Calculated properties

We ran r²SCAN+rVV10 on MeOH adsorbed on β-Si3N4(0001) with 6.0 F and 6.0 NH per nm² (intact molecule, surface coverage 0.67 nm^-2) and found that its shortest hydrogen bond (O-H···F, from the adsorbate's H to the acceptor) is 1.94 Å, its largest change in C-O bond length on adsorption is 0.007 Å, its largest change in O-H bond length on adsorption is 0.003 Å and its largest change in C-H bond length on adsorption is -0.002 Å.

We ran rev-vdW-DF2 on the elementary step Rh(CH$_2$CHCH$_2$)$_2$* + * → Rh(CH$_2$CHCH$_2$)(CH$_2$CHCH)* + H* on Rh(111) (remark: this method puts whole depositions too far uphill) and found that its reaction energy (each species adsorbed separately) is -0.50 eV.

We ran r²SCAN+rVV10//rev-vdW-DF2 on Ta(NH3)Cl adsorbed on N-terminated ε-TaN(10-11) (remark: the same calculation in rev-vdW-DF2 missed its lab check; some starts fell apart, so it may be short-lived) and found that its formation energy (against Ta(s), HCl(g), NH3(g) and H2(g)) is -2.90 eV.

When a two-atom system of uncharged Hg and Tl in free space (classical trajectories on the repulsive branch of the lowest potential curve found, at the stated c.m. energy) is calculated with scalar-relativistic CCSD(T) (remark: not checked against measurements), the momentum-transfer cross section (at 100 eV) is 6.33 Å² and the momentum-transfer cross section (at 300 eV) is 4.20 Å².